Computed values

Ru(0001), with a quarter layer of O in hcp hollows (2×2), surface Ru atom (bonded to 9 Ru, and to N of the adsorbate; 1.1 Å below the adsorbate-free surface's top heavy atom; one of 2 alike) beside intact adsorbed Hf(NMe2)4, coverage 0.99 per nm² | RPBE ΔSCF on r2SCAN+rVV10 geometries (remark: its lab check passed, but had no case like this) | Ru 3d5/2 core-level binding energy relative to E_F (calibrated against one experimental peak): 279.69 eV | Ru 3d5/2 binding energy shift relative to the substrate peak: -0.30 eV